Simulation summary

Zr5NbPt2 [P-4m2] by LDA => calculated bandgap energy 0.00 eV
W3MoC4, (100) film, about 7 Å thick ({11-20} on the underlying hexagonal axes), with V for the outermost Mo by r2SCAN (remark: doubtful) => density of states within about 0.2 eV of the Fermi energy 0.482 states/eV per atom
MoSSe, two-dimensional (2D) nanosheet by HISS (remark: doubtful) => VBM depth below vacuum 6.73 eV
CaZn2Sb2 [P-3m1], (10-11) facet, film 6.8 angstroms in thickness by PBEsol => γ_surf 0.36 J/m^2
Ba2Zn2O2SeTe [P3m1], (11-20) facet, film 10.5 angstroms in thickness by r²SCAN+D3(BJ)-ATM => VBM depth below vacuum 4.30 eV
Hf2Zr2Pt3Au [I4mm] by r2SCAN => density of states within about 0.4 eV of the Fermi energy 0.801 states/eV per atom, modulus of rigidity (Hill average) 56.41 GPa, Young's modulus E in the Hill approximation 148.5 GPa, HfZrAu2–HfZrPt2 mixing energy (P4mm endmembers as reference) 17.52 meV/atom, isotropic Poisson ratio (VRH) 0.316, polycrystalline longitudinal sound velocity 3.815 km s⁻¹
discandium trisulfide (Sc2S3) [C2/c], (010) facet, film 5.4 angstroms in thickness by HSE06 => calculated lowest direct band-gap energy E_dir 2.920 eV; vs experiment: bulk Sc2S3 (Fddd): band gap 2.8 eV
Rh2Cu5 [C2/c], (001) facet, film 10.0 angstroms in thickness by LDA => density of states within about 0.2 eV of the Fermi energy 1.077 states/eV per atom
Y5TiN6 [C2/m], (010) facet, film 15.1 angstroms in thickness by r2SCAN => γ_surf 2.00 J/m^2
beta-W-type Nb3In, Ta_In center, 1/8 substitution by r2SCAN => density of states within about 0.4 eV of the Fermi energy 1.118 states/eV per atom
Ag2CdSiS4 [I-42m], (100) facet, film 5.5 angstroms in thickness by r2SCAN => VBM depth below vacuum 6.16 eV
CdZn2S2Se [P6_3mc], (10-10) facet, film 6.8 angstroms in thickness by HSEsol => electron affinity 3.73 eV
TiFeH [Pmma] by r2SCAN (remark: doubtful: the cells may be in different spin or electronic states, so their differences needn't come from the stated change) => B0 198 GPa
Fe2P-type Pt2Ge, Mg_Ge center (site 1 of 2), Mg doping level: 16.7% by AM05 => density of states within about 0.4 eV of the Fermi energy 0.372 states/eV per atom
Ti4SiC2Sb [P-6m2], Ti_Sb^{0} center, 32-atom host supercell by r2SCAN => mean radial displacement of the defect's first coordination shell (positive outward) 0.009 Å, maximum displacement of a host atom from its unrelaxed position 0.055 Å
CaAu3Zn3 [P6_3/m], (0001) facet, film 6.3 angstroms in thickness by HSE12 => workfunction 3.47 eV